formula	symmetry	case	method	work function Φ [eV]
V-Pd compound V₄Pd	Fmmm	(100) surface, 7.7 Å thick film	HSEsol	3.89
Ni-Au-Sn compound NiAuSn₄	P4/mmm	(101) surface, 7.4 Å thick film	BEEF-vdW	4.32
Cu-In-Sn compound Cu₂InSn	Pmmn	(100) surface, 4.1 Å thick film	r2SCAN	4.45
Sc-Ag-In compound Sc₃AgIn₂	P3̄m1	(101̄0) surface, 12.8 Å thick film	PBEsol	3.64